Computed values

Within PBE, Ga4PN3 [P-43m] (at 5 GPa) (remark: without LO-TO splitting) is found to have a highest phonon wavenumber at q = 0 (without LO–TO splitting) of 560 1/cm.
Within r2SCAN, Pt2Si [I4/mmm] (remark: without LO-TO splitting) is found to have a highest phonon wavenumber at q = 0 (without LO–TO splitting) of 333 1/cm.
tetragonal Fe$_{6}$PdPt [P4/mmm, No. 123] was studied in EAM (force field) (remark: without LO-TO splitting), where its highest phonon wavenumber at q = 0 (without LO–TO splitting) equals 254 1/cm.
monoclinic MgZnW$_{2}$O$_{8}$ [P2, No. 3] (biaxial ε$_{∥}$ = +2%, (001) plane) was studied in PBE (remark: without LO-TO splitting), where its highest phonon wavenumber at q = 0 (without LO–TO splitting) equals 862 1/cm.
rhombohedral BiInGa$_{2}$O$_{6}$ [R3, No. 146] was studied in SevenNet-l3i5 (machine-learned potential) (remark: without LO-TO splitting), where its highest phonon wavenumber at q = 0 (without LO–TO splitting) equals 593 1/cm.
Within SevenNet-l3i5 (machine-learned potential), monoclinic IrCu [C2/m, No. 12] (remark: without LO-TO splitting) is found to have a highest phonon wavenumber at q = 0 (without LO–TO splitting) of 284 1/cm.
cubic NiPd [Pm$\bar{3}$m, No. 221] was studied in PET-OMat-S (machine-learned potential) (remark: without LO-TO splitting), where its highest phonon wavenumber at q = 0 (without LO–TO splitting) equals 209 1/cm.
rhombohedral Sc$_{4}$In$_{3}$N$_{7}$ [R3m, No. 160] was studied in PET-OMAD-S (machine-learned potential) (remark: without LO-TO splitting), where its highest phonon wavenumber at q = 0 (without LO–TO splitting) equals 632 1/cm.